compound  symmetry  system  method  substitution energy [eV]
cubic SnAg7  Fm-3m  germanium dopant on a tin site, 1 out of 4  DFT-PBEsol  0.45